Crystal & Symmetry & System & Functional & Remark & Result \\
\hline
Pb2ZrSnO6 & P4mm & P4mm order with 33% unlike pairs & PET-OMat-S (machine-learned potential) & - & mean atomic volume 14.6 A^3/atom \\
Cd4S3Se & P3m1 & - & r2SCAN+D4 & - & lowest zone-center optical phonon frequency (negative if imaginary) 18.57 cm-1 \\
CdSnO2 & P4/nmm & - & LDA & doubtful: it includes the strain energy of another functional's geometry & formation energy -1.24 eV/atom \\
MgZnO2 & P-6m2 & -2.25% biaxial strain in the (10-10) plane & r2SCAN+D3(BJ) & - & hole eff. mass (directional harmonic avg.) 1.009 m₀; strain energy 6.716 meV per atom; avg. in-plane stress (+ = tension) -4.186 GPa \\
Ga$_2$NBr & P$\bar{6}$m2, #187 & - & r2SCAN+rVV10 & - & m$_e$* 0.85 m₀ \\
MgZrCSe & P3m1, #156 & - & r2SCAN+SOC & - & formation energy -0.37 eV/atom \\
ordered Sn$_{0.25}$Ge$_{0.75}$O$_2$ & Cmmm, #65 & +2.4% uniaxial strain along [010] & revPBE+D3(BJ) & - & calculated smallest valence-to-conduction band gap at the same k-point 0.951 eV \\
Y$_2$Sc$_2$GaN$_5$ & R3m, #160 & - & PW91 & doubtful: it includes the strain energy of another functional's geometry & formation energy -1.64 eV/atom \\
ordered Hg$_{0.5}$Mg$_{0.5}$Se & P3m1, #156 & - & PBEsol & - & formation energy -0.70 eV/atom \\
Mg2Zn3Se5 & R3m & - & PBEsol & - & density 4.461 g cm⁻³; mean nearest-neighbour distance 2.470 angstrom; a-axis length 4.056 angstrom; cell parameter along the c axis 50.14 angstrom; average distance from the Se site to its 4 nearest neighbors 2.492 angstrom \\
bct elemental tin & I4/mmm, #139 & - & GFN1-xTB (tight binding) & - & elastic stiffness constant C$_{11}$ 123.1 GPa; elastic stiffness constant C$_{12}$ 174.9 GPa; elastic stiffness constant C$_{13}$ 162.5 GPa; elastic stiffness constant C$_{33}$ 275.3 GPa; elastic stiffness constant C$_{44}$ 92.17 GPa \\
YBiH2O4 & Pm & - & PBE & - & m$_e$* 0.52 m₀ \\
CoAl$_4$ & C2/m, #12 & at 10 GPa & PBE & - & average DOS within approximately ±0.2 eV of the Fermi level 0.404 states/eV per atom \\
hexagonal close-packed yttrium & - & +2.4% biaxial strain in the (0001) plane & PET-OMat-S (machine-learned potential) & - & lowest zone-center optical phonon frequency (negative if imaginary) 85.22 cm-1 \\
VNbCN & P$\bar{6}$m2, #187 & - & PBEsol & without LO-TO splitting & highest-frequency Γ mode without LO–TO splitting 731 cm-1 \\
sodium hexachloroniobate(V) & - & sheet & PBEsol & - & lowest zone-center optical phonon frequency (negative if imaginary) 20.18 cm-1 \\